Relaxed structures from a DFT study of Zr on B's site at the coherent twin boundary on (111) in BAs (F-43m); a rotation twin

They can include metastable forms, forms that only their symmetry keeps from distorting, and reference structures, such as a clean host or a free molecule. Many lattices were held, and may come from another functional. Learned potentials proposed many of the starting structures, and made any amorphous part.

A periodic cell with the fault and a point defect at one site (144 As, 143 B and 1 Zr atoms, charge +1), relaxed in r2SCAN:
288
Lattice="10.1538 -5.8623 0 0 11.7246 0 0 0 33.2042" pbc="T T T"
As 8.458 -2.942 2.037
As 3.382 -0.01 2.038
As 6.767 -0.01 2.038
As 10.152 -0.011 2.036
As 1.69 2.922 2.039
As 5.074 2.922 2.039
As 8.46 2.921 2.037
As 3.382 5.853 2.039
As 6.766 5.851 2.036
As 10.151 5.852 2.039
As 1.691 8.784 2.036
As 5.073 8.784 2.036
B 10.151 -3.919 2.726
B 5.074 -0.988 2.725
B 8.459 -0.988 2.724
B 3.382 1.944 2.726
B 6.767 1.944 2.725
B 1.69 4.875 2.726
B 5.074 4.875 2.727
B 8.459 4.874 2.724
B 0 7.804 2.72
B 3.382 7.806 2.726
B 6.764 7.804 2.72
B 1.69 10.737 2.726
As 10.149 -3.923 4.794
As 5.074 -0.994 4.794
As 8.459 -0.994 4.791
As 3.382 1.938 4.794
As 6.769 1.939 4.793
As 1.69 4.869 4.796
As 5.074 4.869 4.796
As 8.459 4.868 4.791
As 0.002 7.797 4.785
As 3.382 7.8 4.796
As 6.762 7.797 4.786
As 1.69 10.731 4.794
B 6.767 -1.978 5.473
B 10.15 -1.97 5.482
B 1.689 0.96 5.481
B 5.075 0.961 5.48
B 8.466 0.962 5.473
B 3.382 3.892 5.483
B 6.768 3.892 5.482
B 10.151 3.884 5.473
B 1.692 6.821 5.487
B 5.072 6.821 5.487
B 8.452 6.824 5.473
B 3.382 9.753 5.483
As 6.77 -1.988 7.536
As 1.682 0.955 7.547
As 5.082 0.955 7.547
As 8.471 0.957 7.536
As 10.148 3.874 7.536
As 8.446 6.819 7.536
As 10.15 -1.973 7.551
As 3.382 3.887 7.551
As 6.767 3.89 7.551
As 1.694 6.816 7.559
As 5.069 6.816 7.559
As 3.382 9.747 7.552
B 8.461 -2.956 8.241
B 3.382 -0.023 8.233
B 6.791 -0.037 8.198
B 1.687 2.914 8.237
B 5.077 2.913 8.237
B 8.457 2.906 8.241
B 0.002 5.843 8.246
B 6.761 5.843 8.246
B 10.126 5.826 8.198
B 1.69 8.771 8.246
B 5.074 8.771 8.246
B 3.382 5.833 8.261
As 8.459 -2.958 10.338
As 3.382 -0.021 10.325
As 6.814 -0.049 10.265
As 1.683 2.918 10.328
As 5.081 2.918 10.327
As 8.459 2.905 10.338
As 0.009 5.843 10.342
As 6.756 5.843 10.342
As 10.104 5.813 10.265
As 1.69 8.765 10.342
As 5.074 8.765 10.342
As 3.382 5.813 10.365
B 1.625 0.939 10.908
B 5.138 0.939 10.908
B 6.768 -1.981 11.031
B 10.146 -1.972 11.042
B 8.473 0.955 11.036
B 6.771 3.891 11.042
B 10.15 3.881 11.031
B 8.445 6.817 11.036
B 3.382 9.755 11.022
B 3.382 3.848 11.088
B 1.701 6.81 11.054
B 5.063 6.81 11.053
As 1.304 0.906 12.902
As 5.459 0.907 12.901
As 6.785 -1.994 13.11
As 10.144 -1.951 13.118
As 8.541 0.967 13.12
As 6.774 3.912 13.118
As 10.133 3.869 13.11
As 1.719 6.804 13.127
As 5.045 6.803 13.127
As 8.377 6.829 13.12
As 3.383 9.767 13.088
As 3.381 3.726 13.186
B 10.01 -3.882 13.823
B 5.126 -0.989 13.786
B 8.461 -0.979 13.821
B 6.908 1.981 13.823
B 1.716 4.832 13.829
B 5.046 4.831 13.829
B 8.456 4.884 13.821
B 0.049 7.79 13.821
B 3.382 7.805 13.825
B 6.715 7.79 13.82
B 1.639 10.735 13.786
Zr 3.381 1.016 14.16
As 6.76 -3.884 15.897
As 10.135 -3.884 15.906
As 8.466 -0.955 15.897
As 1.666 -0.937 15.904
As 5.098 -0.938 15.904
As 6.783 1.979 15.906
As 1.682 4.918 15.909
As 5.082 4.918 15.908
As 8.452 4.908 15.897
As 0.005 7.841 15.897
As 3.383 7.837 15.896
As 3.382 2.137 16.321
B 10.132 -5.829 16.601
B 5.065 -2.909 16.592
B 8.449 -2.903 16.6
B 6.785 0.034 16.601
B 10.15 0.032 16.602
B 8.469 2.96 16.6
B 3.382 5.884 16.601
B 6.767 5.894 16.602
B 1.7 8.816 16.592
B 3.382 0.044 16.655
B 1.602 3.018 16.706
B 5.162 3.018 16.706
As 10.147 -5.833 18.677
As 5.072 -2.9 18.672
As 8.452 -2.9 18.679
As 3.383 0.02 18.715
As 6.772 0.029 18.677
As 10.147 0.032 18.679
As 8.467 2.962 18.68
As 3.383 5.892 18.674
As 6.772 5.894 18.679
As 1.693 8.825 18.672
As 1.641 2.987 18.752
As 5.125 2.987 18.752
B 8.458 -4.852 19.368
B 3.383 -1.935 19.379
B 6.763 -1.925 19.364
B 10.118 -1.906 19.411
B 1.678 1.009 19.377
B 5.087 1.009 19.377
B 8.461 1.01 19.368
B 3.383 3.944 19.381
B 6.801 3.956 19.411
B 1.69 6.868 19.361
B 5.076 6.868 19.362
B 0.003 9.799 19.364
As 8.461 -4.859 21.441
As 3.383 -1.933 21.448
As 6.765 -1.928 21.439
As 1.688 1 21.448
As 5.078 1 21.448
As 8.459 1.004 21.441
As 3.383 3.938 21.449
As 1.691 6.866 21.436
As 5.076 6.866 21.436
As 0.001 9.796 21.439
As 10.135 -1.919 21.465
As 6.784 3.943 21.466
B 6.767 -3.883 22.125
B 10.149 -3.881 22.132
B 1.691 -0.955 22.131
B 5.075 -0.955 22.131
B 8.449 -0.947 22.141
B 3.383 1.979 22.128
B 6.771 1.981 22.132
B 1.687 4.913 22.131
B 5.079 4.913 22.131
B 8.471 4.915 22.141
B -0.001 7.841 22.125
B 3.383 7.837 22.129
As 6.768 -3.889 24.195
As 10.152 -3.889 24.199
As 1.691 -0.959 24.199
As 5.076 -0.959 24.199
As 8.454 -0.955 24.204
As 3.384 1.973 24.197
As 6.769 1.973 24.2
As 1.69 4.906 24.199
As 5.076 4.907 24.199
As 8.466 4.907 24.204
As -0.001 7.835 24.195
As 3.384 7.834 24.197
B 5.075 -2.915 24.884
B 8.459 -2.913 24.885
B 0.002 0.019 24.89
B 3.383 0.017 24.884
B 6.765 0.019 24.89
B 10.151 0.019 24.885
B 1.691 2.95 24.883
B 5.076 2.95 24.884
B 8.462 2.95 24.885
B 3.383 5.88 24.887
B 6.77 5.881 24.885
B 1.691 8.81 24.884
As 5.075 -2.921 26.975
As 8.459 -2.92 26.975
As 0 0.012 26.978
As 3.383 0.011 26.975
As 6.766 0.011 26.978
As 10.152 0.012 26.975
As 1.691 2.943 26.974
As 5.075 2.943 26.974
As 8.461 2.942 26.976
As 3.383 5.873 26.976
As 6.768 5.874 26.975
As 1.691 8.804 26.975
B 6.768 -3.898 27.667
B 1.692 -0.967 27.667
B 5.075 -0.968 27.667
B 8.46 -0.967 27.667
B -0.001 1.965 27.667
B 3.383 1.964 27.666
B 6.768 1.965 27.667
B 10.153 1.964 27.667
B 1.691 4.895 27.666
B 5.076 4.895 27.666
B 8.461 4.895 27.667
B 3.383 7.826 27.667
As 6.768 -3.905 29.732
As 10.152 -3.904 29.732
As 1.691 -0.973 29.732
As 5.075 -0.974 29.732
As 8.46 -0.973 29.732
As 3.383 1.958 29.732
As 6.767 1.958 29.732
As 10.152 1.958 29.732
As 1.691 4.889 29.732
As 5.075 4.889 29.732
As 8.46 4.889 29.732
As 3.383 7.82 29.732
B 8.46 -4.883 30.418
B 3.383 -1.951 30.418
B 6.768 -1.951 30.418
B 10.152 -1.951 30.418
B 1.691 0.98 30.418
B 5.075 0.98 30.418
B 8.46 0.98 30.418
B 3.383 3.911 30.418
B 6.768 3.911 30.418
B 10.153 3.911 30.418
B 1.691 6.842 30.418
B 5.075 6.842 30.418
As 6.767 -1.957 32.487
As 10.152 -1.958 32.486
As 1.69 0.974 32.487
As 5.075 0.974 32.487
As 8.46 0.974 32.486
As 3.383 3.905 32.487
As 6.767 3.905 32.486
As 10.152 3.905 32.487
As 1.691 6.836 32.486
As 5.075 6.836 32.486
As 8.46 6.836 32.487
As 3.383 9.768 32.486
B 8.46 -2.936 33.173
B 3.383 -0.004 33.174
B 6.767 -0.004 33.174
B 10.152 -0.005 33.172
B 1.69 2.927 33.174
B 5.075 2.927 33.174
B 8.46 2.927 33.173
B 3.383 5.858 33.174
B 6.767 5.857 33.172
B 10.152 5.858 33.174
B 1.691 8.79 33.173
B 5.074 8.79 33.173

A periodic cell with the fault and a point defect at one site (144 As, 143 B and 1 Zr atoms, charge +1), relaxed in r2SCAN:
288
Lattice="10.1538 -5.8623 0 0 11.7246 0 0 0 33.2042" pbc="T T T"
As 10.146 -5.858 2.039
As 5.068 -2.925 2.036
As 8.454 -2.925 2.036
As 3.376 0.005 2.039
As 6.761 0.005 2.039
As 10.145 0.003 2.037
As 1.684 2.936 2.038
As 5.069 2.936 2.038
As 8.451 2.936 2.035
As 3.377 5.867 2.038
As 6.761 5.868 2.037
As 1.683 8.798 2.037
B 6.76 -3.899 2.72
B 10.145 -3.902 2.725
B 1.683 -0.973 2.726
B 5.068 -0.971 2.727
B 8.452 -0.971 2.727
B 3.375 1.959 2.726
B 6.76 1.959 2.726
B 10.142 1.958 2.72
B 1.683 4.891 2.725
B 5.069 4.891 2.725
B 8.452 4.89 2.723
B 3.375 7.822 2.724
As 6.756 -3.895 4.785
As 10.139 -3.899 4.794
As 5.063 -0.969 4.796
As 8.447 -0.969 4.796
As 3.371 1.962 4.795
As 6.755 1.961 4.796
As 10.135 1.959 4.786
As 1.678 4.894 4.794
As 5.065 4.894 4.793
As 8.447 4.893 4.791
As 3.37 7.825 4.791
As 1.679 10.753 4.794
B 8.441 -4.874 5.473
B 3.371 -1.947 5.483
B 6.755 -1.943 5.486
B 10.138 -1.945 5.483
B 1.677 0.984 5.48
B 5.062 0.985 5.484
B 8.445 0.984 5.486
B 3.371 3.918 5.481
B 6.756 3.916 5.482
B 10.137 3.91 5.472
B 1.672 6.851 5.473
B 5.068 6.852 5.472
As 1.669 0.981 7.547
As 3.369 3.925 7.547
As 10.13 3.906 7.535
As 1.665 6.859 7.536
As 5.066 6.86 7.535
As 8.43 6.853 7.536
As 3.369 -1.946 7.551
As 6.752 -1.938 7.559
As 10.133 -1.942 7.552
As 5.058 0.987 7.552
As 8.439 0.984 7.559
As 6.754 3.917 7.551
B 5.063 -2.917 8.246
B 8.442 -2.92 8.246
B 3.367 0.006 8.237
B 10.135 0.011 8.246
B 1.672 2.942 8.233
B 5.063 2.942 8.237
B 8.442 2.936 8.246
B 3.366 5.902 8.197
B 6.747 5.872 8.241
B 10.11 5.858 8.197
B 1.672 8.808 8.241
B 6.745 0.014 8.261
As 5.066 -2.912 10.342
As 8.437 -2.916 10.342
As 3.37 0 10.328
As 10.129 0.014 10.342
As 1.673 2.941 10.325
As 5.069 2.943 10.327
As 8.44 2.932 10.342
As 10.088 5.846 10.264
As 3.367 5.928 10.265
As 6.746 5.875 10.338
As 1.67 8.807 10.338
As 6.727 0.025 10.365
B 1.627 0.94 10.908
B 3.384 3.982 10.907
B 10.14 -1.946 11.023
B 6.756 3.921 11.043
B 10.128 3.907 11.036
B 1.671 6.854 11.03
B 5.065 6.863 11.037
B 8.438 6.851 11.03
B 3.367 9.775 11.043
B 6.75 -1.929 11.054
B 5.025 1.007 11.087
B 8.431 0.982 11.054
As 1.439 0.678 12.901
As 3.516 4.277 12.901
As 10.15 -1.952 13.088
As 6.753 -1.911 13.127
As 8.416 0.969 13.127
As 10.105 3.842 13.12
As 6.776 3.913 13.118
As 8.419 6.844 13.109
As 1.667 6.874 13.11
As 5.11 6.914 13.12
As 3.384 9.762 13.118
As 4.92 1.068 13.186
B 6.773 -3.85 13.82
B 10.118 -3.947 13.786
B 8.452 -0.972 13.825
B 5.044 -0.927 13.829
B 10.106 1.923 13.82
B 6.709 1.957 13.829
B 1.708 4.935 13.786
B 8.459 4.884 13.821
B 5.171 4.994 13.823
B 3.385 7.819 13.821
B 1.645 10.611 13.823
Zr 2.571 2.423 14.159
As 6.794 -3.915 15.897
As 5.101 -1 15.909
As 8.478 -0.987 15.896
As 0.022 1.914 15.904
As 6.801 1.945 15.908
As 1.738 4.886 15.904
As 5.106 4.886 15.907
As 8.477 4.868 15.898
As 0.018 7.798 15.897
As 3.407 7.811 15.898
As 1.705 10.721 15.907
As 3.543 1.863 16.321
B 8.485 -2.934 16.592
B 6.788 -0.011 16.601
B 8.49 2.916 16.602
B 0.013 5.843 16.592
B 3.423 5.861 16.601
B 6.799 5.857 16.6
B 1.712 8.77 16.6
B 5.104 8.777 16.602
B 0.02 11.691 16.601
B 3.416 -0.119 16.707
B 1.73 2.91 16.656
B 5.195 2.963 16.706
As 8.49 -2.945 18.672
As 6.795 -0.015 18.675
As 1.709 2.921 18.716
As 8.492 2.919 18.679
As 0.026 5.844 18.672
As 3.412 5.852 18.677
As 6.8 5.853 18.679
As 1.715 8.771 18.679
As 5.102 8.773 18.679
As 0.022 11.706 18.677
As 3.408 -0.071 18.752
As 5.15 2.946 18.752
B 8.488 -4.896 19.364
B 6.793 -1.969 19.361
B 1.714 0.95 19.377
B 5.108 0.959 19.382
B 8.487 0.963 19.361
B 0.016 3.898 19.379
B 3.418 3.902 19.377
B 6.828 3.913 19.41
B 1.715 6.821 19.364
B 5.106 6.824 19.367
B 3.409 9.717 19.41
B 0.028 9.753 19.368
As 8.485 -4.896 21.439
As 6.792 -1.968 21.436
As 1.71 0.963 21.448
As 5.102 0.962 21.449
As 8.484 0.964 21.436
As 0.018 3.898 21.448
As 3.406 3.899 21.447
As 1.713 6.824 21.439
As 5.099 6.825 21.441
As 0.023 9.758 21.441
As 6.808 3.905 21.465
As 3.406 9.739 21.465
B 6.79 -3.921 22.125
B 5.099 -0.995 22.131
B 8.479 -0.988 22.129
B 0.018 1.943 22.13
B 3.405 1.942 22.127
B 6.795 1.943 22.131
B 1.711 4.874 22.13
B 5.102 4.874 22.132
B 8.493 4.88 22.141
B 0.021 7.804 22.125
B 3.405 7.791 22.14
B 1.713 10.731 22.133
As 6.785 -3.918 24.195
As 5.095 -0.989 24.198
As 8.476 -0.986 24.197
As 0.015 1.945 24.198
As 3.401 1.945 24.196
As 6.788 1.944 24.198
As 1.708 4.876 24.198
As 5.094 4.876 24.2
As 8.483 4.879 24.204
As 0.016 7.806 24.195
As 3.4 7.8 24.203
As 1.708 10.737 24.2
B 8.476 -2.94 24.884
B 0.018 -0.008 24.89
B 3.4 -0.01 24.883
B 6.785 -0.01 24.886
B 1.707 2.922 24.884
B 5.093 2.921 24.883
B 8.478 2.923 24.885
B 0.014 5.853 24.884
B 3.399 5.85 24.89
B 6.786 5.854 24.885
B 1.707 8.782 24.885
B 5.092 8.782 24.885
As 8.471 -2.937 26.974
As 0.011 -0.005 26.978
As 3.394 -0.006 26.974
As 6.779 -0.006 26.976
As 1.702 2.925 26.974
As 5.087 2.925 26.974
As 8.472 2.925 26.975
As 0.009 5.857 26.975
As 3.394 5.855 26.977
As 6.779 5.857 26.975
As 1.701 8.787 26.976
As 5.086 8.787 26.975
B 6.778 -3.913 27.667
B 1.702 -0.983 27.667
B 5.086 -0.983 27.666
B 8.47 -0.983 27.666
B 0.009 1.949 27.667
B 3.394 1.949 27.665
B 6.778 1.949 27.666
B 1.7 4.879 27.667
B 5.086 4.88 27.667
B 8.47 4.88 27.666
B 0.008 7.811 27.667
B 3.393 7.811 27.667
As 6.773 -3.91 29.732
As 1.696 -0.979 29.732
As 5.08 -0.979 29.732
As 8.465 -0.98 29.732
As 0.003 1.952 29.732
As 3.388 1.952 29.731
As 6.773 1.952 29.732
As 1.695 4.883 29.732
As 5.08 4.883 29.732
As 8.465 4.883 29.732
As 0.003 7.814 29.732
As 3.387 7.814 29.732
B 8.464 -4.887 30.418
B 3.387 -1.956 30.418
B 6.772 -1.956 30.418
B 1.695 0.975 30.418
B 5.079 0.975 30.418
B 8.464 0.975 30.418
B 0.003 3.906 30.418
B 3.387 3.906 30.418
B 6.771 3.906 30.418
B 1.694 6.837 30.418
B 5.079 6.838 30.418
B 0.002 9.769 30.418
As 8.459 -4.884 32.487
As 3.382 -1.953 32.486
As 6.767 -1.952 32.486
As 10.152 -1.953 32.486
As 1.69 0.978 32.487
As 5.074 0.978 32.486
As 8.459 0.978 32.486
As 3.382 3.909 32.486
As 6.766 3.909 32.486
As 10.151 3.91 32.486
As 1.69 6.84 32.487
As 5.074 6.841 32.486
B 10.151 -5.861 33.174
B 5.073 -2.928 33.172
B 8.459 -2.929 33.173
B 3.381 0.002 33.174
B 6.766 0.002 33.174
B 10.151 0.001 33.173
B 1.689 2.933 33.174
B 5.073 2.933 33.173
B 8.457 2.933 33.172
B 3.381 5.864 33.174
B 6.766 5.864 33.173
B 1.688 8.795 33.173

A periodic cell with the fault and a point defect at one site (144 As, 143 B and 1 Zr atoms, charge +1), relaxed in r2SCAN:
288
Lattice="10.1538 -5.8623 0 0 11.7246 0 0 0 33.2042" pbc="T T T"
B 6.787 -0.01 -0.003
B 3.386 5.882 -0.003
B 10.138 5.852 -0.003
Zr 3.386 1.955 1.752
As 8.387 -2.917 2.063
As 3.385 -0.447 2.073
As 6.776 -0.003 2.065
As 10.105 0.06 2.063
As 8.537 2.945 2.063
As 1.306 3.155 2.073
As 5.466 3.155 2.073
As 3.385 5.87 2.065
As 6.819 5.922 2.063
As 10.148 5.86 2.066
As 1.667 8.723 2.063
As 5.104 8.722 2.063
B 6.769 -3.907 2.769
B 10.012 -3.919 2.783
B 5.159 -1.094 2.784
B 8.457 -0.973 2.763
B 6.912 1.943 2.784
B 8.468 4.889 2.763
B 1.631 5.015 2.784
B 5.139 5.014 2.783
B 0.001 7.817 2.769
B 3.385 7.81 2.763
B 1.612 10.631 2.783
As 3.385 1.955 4.641
As 6.77 -3.908 4.839
As 10.138 -3.908 4.841
As 5.086 -0.99 4.842
As 8.459 -0.975 4.836
As 6.786 1.954 4.842
As 1.686 4.9 4.841
As 5.084 4.9 4.841
As 8.464 4.888 4.836
As 0.001 7.817 4.839
As 3.385 7.814 4.836
As 1.684 10.735 4.841
B 6.775 -1.958 5.531
B 10.149 -1.95 5.52
B 1.712 0.989 5.464
B 5.058 0.989 5.465
B 8.469 0.976 5.531
B 3.385 3.887 5.465
B 6.775 3.912 5.52
B 10.149 3.904 5.531
B 1.691 6.847 5.532
B 5.079 6.847 5.532
B 8.455 6.838 5.531
B 3.385 9.765 5.52
As 3.384 -1.954 7.59
As 6.77 -1.954 7.596
As 1.7 0.982 7.554
As 5.069 0.982 7.554
As 8.463 0.977 7.596
As -0.001 3.909 7.59
As 3.384 3.9 7.554
As 6.769 3.909 7.59
As 10.152 3.909 7.596
As 1.692 6.842 7.596
As 5.076 6.842 7.596
As 8.46 6.839 7.596
B 5.076 -2.929 8.283
B 8.463 -2.931 8.282
B 0.007 0.005 8.268
B 3.385 0.005 8.262
B 6.762 0.005 8.268
B 1.696 2.93 8.261
B 5.073 2.929 8.262
B 8.46 2.932 8.283
B 0.001 5.862 8.282
B 3.384 5.855 8.268
B 6.768 5.862 8.282
B 1.692 8.796 8.282
As 5.075 -2.931 10.373
As 8.461 -2.93 10.373
As 0.004 0.003 10.365
As 3.384 0.003 10.36
As 6.764 0.003 10.365
As 1.694 2.93 10.36
As 5.074 2.93 10.36
As 8.46 2.932 10.373
As -0.001 5.862 10.373
As 3.384 5.858 10.365
As 6.769 5.862 10.373
As 1.692 8.794 10.373
B 8.463 -4.885 11.063
B 3.384 -1.951 11.062
B 6.768 -1.952 11.063
B 1.694 0.979 11.059
B 5.074 0.979 11.059
B 8.458 0.977 11.063
B 0.002 3.907 11.061
B 3.384 3.906 11.059
B 6.766 3.907 11.062
B 1.693 6.838 11.063
B 5.075 6.838 11.063
B 0 9.773 11.063
As 8.461 -4.886 13.132
As 3.384 -1.952 13.132
As 6.768 -1.953 13.132
As 1.692 0.978 13.13
As 5.075 0.978 13.13
As 8.46 0.977 13.132
As 0.001 3.907 13.131
As 3.384 3.907 13.129
As 6.767 3.908 13.132
As 1.692 6.839 13.132
As 5.075 6.839 13.132
As -0.001 9.771 13.132
B 6.768 -3.908 13.819
B 1.691 -0.976 13.82
B 5.076 -0.976 13.82
B 8.461 -0.978 13.82
B 0 1.954 13.82
B 3.383 1.954 13.82
B 6.767 1.954 13.82
B 10.153 1.954 13.819
B 1.692 4.885 13.82
B 5.075 4.885 13.821
B 8.46 4.885 13.82
B 3.384 7.817 13.82
As 6.768 -3.909 15.892
As 1.691 -0.977 15.893
As 5.076 -0.977 15.893
As 8.461 -0.978 15.893
As 0 1.953 15.893
As 3.384 1.954 15.893
As 6.768 1.953 15.893
As 10.153 1.953 15.892
As 1.692 4.884 15.893
As 5.076 4.885 15.893
As 8.461 4.884 15.893
As 3.384 7.816 15.893
B 10.153 -5.863 16.583
B 5.076 -2.932 16.582
B 8.461 -2.932 16.582
B 3.384 0 16.583
B 6.768 -0.001 16.582
B 1.691 2.93 16.583
B 5.076 2.93 16.583
B 8.46 2.93 16.582
B -0.001 5.862 16.582
B 3.383 5.862 16.583
B 6.768 5.862 16.582
B 1.691 8.793 16.582
As 8.461 -2.933 18.655
As 3.384 -0.001 18.655
As 6.769 -0.002 18.655
As 1.691 2.93 18.655
As 5.076 2.93 18.655
As 8.461 2.93 18.655
As -0.001 5.861 18.655
As 3.384 5.861 18.655
As 6.769 5.861 18.655
As 1.692 8.792 18.654
As 5.076 8.792 18.655
As -0.001 11.723 18.655
B 6.769 -1.956 19.345
B 1.691 0.976 19.345
B 5.076 0.976 19.345
B 8.461 0.976 19.345
B -0.001 3.907 19.345
B 3.384 3.907 19.345
B 6.768 3.907 19.345
B 1.691 6.838 19.345
B 5.076 6.838 19.345
B 8.46 6.838 19.345
B -0.001 9.769 19.345
B 3.384 9.769 19.345
As 6.769 -1.955 21.417
As 1.692 0.976 21.417
As 5.077 0.976 21.417
As 8.461 0.976 21.417
As 0 3.907 21.417
As 3.384 3.907 21.417
As 6.769 3.907 21.417
As 1.692 6.839 21.418
As 5.077 6.838 21.418
As 8.461 6.838 21.418
As 0 9.769 21.417
As 3.384 9.769 21.417
B 5.076 -0.978 22.107
B 8.461 -0.978 22.108
B 0 1.953 22.107
B 3.384 1.953 22.107
B 6.768 1.953 22.107
B 1.692 4.884 22.107
B 5.076 4.884 22.107
B 8.461 4.884 22.108
B -0.001 7.815 22.108
B 3.384 7.815 22.108
B 6.769 7.815 22.108
B 1.692 10.746 22.107
As 6.769 -3.909 24.179
As 1.693 -0.978 24.178
As 5.077 -0.978 24.178
As 8.462 -0.978 24.179
As 0.001 1.953 24.178
As 3.385 1.953 24.178
As 6.769 1.954 24.178
As 1.693 4.884 24.178
As 5.077 4.884 24.178
As 8.462 4.884 24.179
As 0 7.816 24.179
As 3.385 7.816 24.179
B 5.077 -2.931 24.871
B 8.462 -2.933 24.871
B 0.001 -0.001 24.869
B 3.385 0 24.87
B 6.769 0 24.869
B 1.693 2.93 24.87
B 5.077 2.93 24.871
B 8.461 2.93 24.871
B 0.001 5.861 24.871
B 3.385 5.861 24.869
B 6.768 5.861 24.87
B 1.692 8.793 24.871
As 5.077 -2.931 26.965
As 8.463 -2.933 26.965
As 0.002 0 26.961
As 3.385 0 26.965
As 6.768 0 26.961
As 1.693 2.93 26.964
As 5.077 2.93 26.965
As 8.461 2.93 26.965
As 0.001 5.861 26.965
As 3.385 5.86 26.961
As 6.769 5.861 26.964
As 1.693 8.793 26.965
B 6.77 -3.909 27.661
B 1.693 -0.975 27.661
B 5.077 -0.975 27.661
B 8.46 -0.977 27.656
B 0.003 1.952 27.661
B 3.385 1.953 27.663
B 6.767 1.952 27.661
B 1.695 4.883 27.661
B 5.075 4.883 27.661
B 8.465 4.886 27.656
B 0.001 7.816 27.66
B 3.385 7.813 27.656
As 6.77 -3.909 29.728
As 5.076 -0.98 29.732
As 8.455 -0.974 29.721
As 0 1.956 29.731
As 3.385 1.953 29.735
As 6.771 1.956 29.731
As 1.69 4.884 29.731
As 5.08 4.885 29.731
As 8.469 4.889 29.721
As 0.001 7.816 29.728
As 3.385 7.807 29.721
As 1.694 10.745 29.731
B 8.464 -4.884 30.42
B 6.768 -1.954 30.42
B 10.144 -1.949 30.408
B 1.699 0.98 30.425
B 5.073 0.979 30.426
B 8.461 0.978 30.42
B 3.385 3.902 30.425
B 6.78 3.914 30.408
B 1.693 6.837 30.42
B 5.078 6.837 30.42
B 0.003 9.771 30.42
B 3.385 9.758 30.409
As 8.461 -4.881 32.491
As 6.767 -1.957 32.491
As 10.122 -1.936 32.471
As 1.671 0.963 32.514
As 5.101 0.963 32.514
As 8.464 0.981 32.491
As 3.386 3.935 32.514
As 6.802 3.926 32.471
As 1.689 6.838 32.491
As 5.082 6.838 32.49
As 3.385 9.734 32.471
As 0.004 9.767 32.49
B 8.45 -2.932 33.192
B 3.386 -0.067 33.191
B 10.149 0.011 33.192
B 8.475 2.931 33.192
B 1.636 2.964 33.19
B 5.136 2.964 33.19
B 6.776 5.873 33.192
B 1.686 8.783 33.191
B 5.084 8.783 33.192
